{"formula": "α-GaN", "case": "Co on the Ga site, net charge +2 per defect, number density 1 x 10^20/cm^3, scattering by free charge carriers excluded", "xc": "r²SCAN + T-matrix and Boltzmann transport", "remark": "this method missed its lab check on dopants that give free carriers; the defect's scattering is probably a little low; the change in the bonds probably reaches beyond the atoms calculated", "mean phonon-defect scattering rate from the force-constant change alone (1 THz) [ns⁻¹]": 0.0073, "mean phonon-defect scattering rate from the force-constant change alone (1.5 THz) [ns⁻¹]": 0.048, "mean phonon-defect scattering rate from the force-constant change alone (2 THz) [ns⁻¹]": 0.20, "mean phonon-defect scattering rate from the force-constant change alone (3 THz) [ns⁻¹]": 1.8, "mean phonon-defect scattering rate from the force-constant change alone (4 THz) [ns⁻¹]": 11, "mean phonon-defect scattering rate from the force-constant change alone (6 THz) [ns⁻¹]": 48}
{"formula": "wurtzite ZnO", "sg": "P63mc", "case": "Ba on Zn's site, neutral, 1e20 defects/cm³", "xc": "PBEsol (partly with r²SCAN force constants) + T-matrix and Boltzmann transport", "remark": "the same calculation in r2SCAN missed its lab check", "mean phonon-defect scattering rate from the force-constant change alone (1.5 THz) [ns⁻¹]": 29, "mean phonon-defect scattering rate from the force-constant change alone (2 THz) [ns⁻¹]": 140, "mean phonon-defect scattering rate from the force-constant change alone (3 THz) [ns⁻¹]": 58, "mean phonon-defect scattering rate from the force-constant change alone (4 THz) [ns⁻¹]": 36}
{"formula": "Ga1 In1 O4 Zn1", "sg": "R3m, No. 160", "case": "W on the Zn site, ordered model, q = +4, n_def = 1×10²⁰ cm⁻³, without phonon-carrier scattering", "xc": "HSE06 (partly with r²SCAN force constants) + T-matrix and Boltzmann transport", "remark": "the same calculation in r2SCAN missed its lab check on dopants that give free carriers; the defect's scattering is probably a little low; the real, disordered material conducts heat much less well", "mean phonon-defect scattering rate from the force-constant change alone (0.5 THz) [ns⁻¹]": 0.067, "mean phonon-defect scattering rate from the force-constant change alone (1 THz) [ns⁻¹]": 1.3}
{"formula": "diamond cubic Si", "case": "substitutional W, q = -1, S = 1/2, n_def = 1 × 10²⁰ cm⁻³, no scattering by free electrons or holes", "xc": "r²SCAN + T-matrix and Boltzmann transport", "remark": "this method missed its lab check on dopants that give free carriers; leaves out scattering by the defect's spin or reorientation; sensitive to a small gap between the defect's levels", "mean phonon-defect scattering rate from the force-constant change alone (1 THz) [ns⁻¹]": 0.16, "mean phonon-defect scattering rate from the force-constant change alone (1.5 THz) [ns⁻¹]": 0.76, "mean phonon-defect scattering rate from the force-constant change alone (2 THz) [ns⁻¹]": 2.3, "mean phonon-defect scattering rate from the force-constant change alone (3 THz) [ns⁻¹]": 19, "mean phonon-defect scattering rate from the force-constant change alone (4 THz) [ns⁻¹]": 130, "mean phonon-defect scattering rate from the force-constant change alone (6 THz) [ns⁻¹]": 87}